PBE predicts that a Pb<sub>3</sub>SeTe<sub>2</sub>(10-10) slab (P-3m1, No. 164) (slab thickness = 11.8 Å) has a mean distance to the nearest neighbour of 3.043 Å, a distance between the film's outermost nuclei of 10.73 Å and a shortest distance between two atoms of 2.898 Å.